First-principles data

Formula  Symmetry  Functional  Result
CaIn6Sn  P4/mmm  r2SCAN meta-GGA  ε1 at 633 nm -31; ε2 at 633 nm 22
Zr2RhGe2  C2/m  r2SCAN meta-GGA  ε2^inter(0.5 eV) 44; ε2^inter(0.75 eV) 29; ε2^inter(1 eV) 25; ε2^inter(1.25 eV) 24; ε2^inter(1.5 eV) 22; ε2^inter(2 eV) 23
Y4Rh7Ga6  Im-3m  r2SCAN meta-GGA  formation energy -0.89 eV/atom
InTi4S8  R-3m  r2SCAN meta-GGA  plasma frequency 1.96 eV; rms band velocity at the Fermi level 3.10 ×10⁵ m/s; electrical resistivity times electron MFP 41.3 ×10⁻¹⁶ Ω m²; minimum plasma frequency 0.99 eV; max. plasma freq. 2.29 eV; resistivity–mean free path product along the best axis 30.5 ×10⁻¹⁶ Ω m²
BaSr4Mg  P4/mmm  r2SCAN meta-GGA  C_abs/V of a small sphere in water (400–700 nm) 52 μm²/μm³; C_abs/V of a small sphere in water (700–1350 nm) 8.8 μm²/μm³
Cu3TaTeSe2S  Cm  HSE06 hybrid DFT  theoretical lowest direct bandgap 2.81 eV; theoretical band gap including spin-orbit coupling 2.12 eV; theoretical direct band gap with SOC 2.79 eV
Sr2MnTe2F2  P-4m2  HSE06 hybrid DFT  theoretical bandgap energy 2.60 eV
Zr3RuGa3  C2/m  r2SCAN meta-GGA  CIELAB lightness L* 75; a* 1; CIELAB b* 3; CIELAB chroma 3